Within HSE06 on r2SCAN geometries, an In atom (neighbours O at 2.12, 2.16, 2.17, 2.25, 2.38 and 2.39 Å; nearest metal Zn at 3.20 Å; 4.92 Å from the defect) at an O vacancy (charge +1; the missing O was bonded to 1 Ga and 3 Zn; nearest metals Zn at 1.8 Å, Zn at 1.9 Å, Zn at 2.6 Å, Ga at 3.0 Å and In at 3.4 Å) in amorphous form of InGaZnO4 (remark: a learned potential made the glass; this form is never the stable one in HSE06) is found to have a net s spin on the atom (in its PAW sphere) of 0.002 electrons, a net p spin on the atom (in its PAW sphere) of 0.000 electrons and a net d spin on the atom (in its PAW sphere) of 0.000 electrons.